First-principles data

Crystal  Symmetry  Theory  Compression modulus [GPa]
rosiaite-type PbSb₂O₆  -  MACE-MPA-0 (machine-learned potential)  88
rhombohedral AlB₃P₂As₂  R3m  PET-OMAD-S (machine-learned potential)  118